* a-ZrO2/Mo3Sn interface: r2SCAN meta-GGA (remark: a learned potential made the glass) vacuum WF of the gate electrode with the dielectric removed 4.26 eV, unrelaxed work of adhesion 1.07 J/m²
* a-HfO2/Tl3Co interface: r2SCAN meta-GGA (remark: a learned potential made the glass) vacuum WF of the gate electrode with the dielectric removed 3.49 eV, unrelaxed work of adhesion 0.357 J/m²
* a-Al2O3/Ir3Ta interface: r2SCAN meta-GGA (remark: a learned potential made the glass) vacuum WF of the gate electrode with the dielectric removed 4.67 eV, unrelaxed work of adhesion 2.21 J/m²
* a-Al2O3/Re3Zr interface: r2SCAN meta-GGA (remark: a learned potential made the glass) vacuum WF of the gate electrode with the dielectric removed 3.55 eV, unrelaxed work of adhesion 2.88 J/m²
* a-Al2O3/Pt3Ir interface: r2SCAN meta-GGA (remark: a learned potential made the glass) vacuum WF of the gate electrode with the dielectric removed 5.37 eV, unrelaxed work of adhesion 1.19 J/m²
* a-HfO2/CaNb interface: r2SCAN meta-GGA (remark: a learned potential made the glass) vacuum WF of the gate electrode with the dielectric removed 2.90 eV, unrelaxed work of adhesion 2.76 J/m²
* a-ZrO2/BaNb interface: r2SCAN meta-GGA (remark: a learned potential made the glass) vacuum WF of the gate electrode with the dielectric removed 2.36 eV, unrelaxed work of adhesion 2.45 J/m²
* a-HfO2/MgSi interface: r2SCAN meta-GGA (remark: a learned potential made the glass) vacuum WF of the gate electrode with the dielectric removed 3.51 eV, unrelaxed work of adhesion 2.45 J/m²
* a-ZrO2/Fe3Ti interface: r2SCAN meta-GGA (remark: a learned potential made the glass) vacuum WF of the gate electrode with the dielectric removed 3.75 eV, unrelaxed work of adhesion 3.08 J/m²
* a-ZrO2/Lu3Tc interface: r2SCAN meta-GGA (remark: a learned potential made the glass) vacuum WF of the gate electrode with the dielectric removed 3.20 eV, unrelaxed work of adhesion 4.47 J/m²
* AuCo on amorphous Al2O3: r2SCAN meta-GGA (remark: a learned potential made the glass) vacuum WF of the gate electrode with the dielectric removed 4.94 eV, unrelaxed work of adhesion 0.681 J/m²
* a-Al2O3/Al3Mo interface: r2SCAN meta-GGA (remark: a learned potential made the glass) vacuum WF of the gate electrode with the dielectric removed 4.17 eV, unrelaxed work of adhesion 1.40 J/m²
* a-ZrO2/W3Ni interface: r2SCAN meta-GGA (remark: a learned potential made the glass) vacuum WF of the gate electrode with the dielectric removed 4.37 eV, unrelaxed work of adhesion 2.90 J/m²
* a-ZrO2/HfPd interface: r2SCAN meta-GGA (remark: a learned potential made the glass) vacuum WF of the gate electrode with the dielectric removed 3.69 eV, unrelaxed work of adhesion 3.54 J/m²
* a-Al2O3/W3Cd interface: r2SCAN meta-GGA (remark: a learned potential made the glass) vacuum WF of the gate electrode with the dielectric removed 4.08 eV, unrelaxed work of adhesion 1.25 J/m²
* a-HfO2/BeIn interface: r2SCAN meta-GGA (remark: a learned potential made the glass) vacuum WF of the gate electrode with the dielectric removed 4.11 eV, unrelaxed work of adhesion 2.01 J/m²